Within the study of adsorption in HSE06 (starting from r2SCAN+rVV10's structures), the (10-11) surface plane of ReCu2Cl6 (space group P321, trigonal) (slab: large) is found to have an adsorption energy of CO by HSE06 of -0.74 eV.

Pd2MgSb (space group I4/mmm, tetragonal) was studied in DFT (r2SCAN), where its net magnetic moment equals 0.00 μB/atom.

kusachiite (CuBi2O4) was studied in hybrid DFT (HSE06), where its calculated least direct gap equals 3.32 eV, its density equals 8.45 g/cm³ and its energy above competing phases equals -26 meV/atom. As measured, it has a density of 8.64 g/cm³ (kusachiite, X-ray density).

Within DFT (r2SCAN), Ta4AlS8 (space group R3m, rhombohedral) is found to have a formation energy of -1.22 eV/atom.